DFT results

When an O atom (neighbours Ga at 1.82 Å (which has 3 O), Ga at 1.95 Å (5 O), In at 2.12 Å (5 O); 2.63 Å from the defect) at an O vacancy holding two H (charge 0; as two H on metals; the missing O was bonded to 2 Ga and 1 Zn; nearest metals Zn at 1.8 Å, Ga at 2.0 Å, Ga at 2.2 Å, In at 3.6 Å and Zn at 3.7 Å) in amorphous InGaZnO4 (cooled at 270 K/ps) is calculated with HSE06 ΔSCF on r2SCAN geometries (remark: not checked against measurements; a learned potential made the glass; includes a lasting rearrangement of the glass), the ΔE$_{B}$(O 1s) with respect to the pristine-film O average is 0.06 eV.